Simulation summary

formula, symmetry, case, theory, remark, result
orthorhombic InAlAsSb, Pmn2₁, "(100) facet, 15.1-Å-thick slab", SG4, -, electron affinity 3.83 eV
orthorhombic TiPt, Pnma, -, r2SCAN, -, calculated band gap 0.00 eV
cubic Pt₇Al, Fm-3m, "Ge_Al, 1 out of 4", r2SCAN, -, density of states within about 0.4 eV of the Fermi level 0.933 states/eV per atom
rhombohedral CuAlF₆, R-3, "V_Cu[0], 32-atom supercell", MS-PBEl, -, net spin moment of the cell 9 μB; largest spin moment on one atom 1.201 μB
orthorhombic HfCoSi, Pnma, "(001) facet, 14.0-Å-thick slab", HISS, doubtful: it includes the strain energy of another functional's geometry, surface energy 3.06 J/m²
tetragonal WCoNi₂, I4/mmm, -, LDA, -, density of states within about 0.2 eV of the Fermi level 0.762 states/eV per atom; mean Fermi velocity 2.771 10⁵ m/s
tetragonal AgCu₂, I4/mmm, "(110) facet, 3.8-Å-thick slab", vdW-DF-C09, doubtful, work function 4.68 eV
tetragonal Fe₆PtPdNi₄, P4mm, "Cu_Ni (site 3 of 4), 12.5% Cu substitution", LDA, -, density of states within about 0.4 eV of the Fermi level 0.964 states/eV per atom; spin polarisation near the Fermi level -34.39 %
monoclinic SrSn₄Se₅, C2/m, -, LDA, -, calculated widest gap near the Fermi level 0.219 eV; calculated gap between filled and empty levels 0.219 eV
monoclinic InSbS₄, P2/m, "2D sheet, thickness of 2 layers", r2SCAN+rVV10, -, cleavage energy 0.29 J/m²
monoclinic CoCu₂Al, C2/m, -, PBEsol, -, density of states within about 0.2 eV of the Fermi level 0.596 states/eV per atom; mean Fermi velocity 3.659 10⁵ m/s; spin polarisation near the Fermi level -28.83 %; shear modulus (Hill average) 46.30 GPa; Young's modulus (Hill average) 127.0 GPa; largest spin moment on one atom 0.547 μB
monoclinic MnRuP₄, P2/m, -, r2SCAN, -, net moment 0.17 μB per atom
hexagonal Hf₄AlC₂Se, P-6m2, -, MACE-MPA-0 (machine-learned potential), -, shear modulus (Hill average) 97.62 GPa; Young's modulus (Hill average) 242.0 GPa; elastic constant C11 281.8 GPa; elastic constant C12 89.54 GPa; elastic constant C13 97.50 GPa; elastic constant C33 259.9 GPa
orthorhombic TiV₂WN₂, Imm2, "(010) facet, 8.4-Å-thick slab", LDA, doubtful: it includes the strain energy of another functional's geometry, surface energy 2.44 J/m²
GdNbO4, C2/c, "F substituting for O (3-fold site), 1 in 16", r2SCAN, -, net spin moment of the cell 27 μB; largest spin moment on one atom 6.744 μB
orthorhombic K₃HWOS₄, Pmn2₁, "vanadium-on-W substitution, 1 out of 4", CAM-B3LYP, -, calculated gap between filled and empty levels 3.816 eV; net spin moment of the cell 1 μB; largest spin moment on one atom 0.315 μB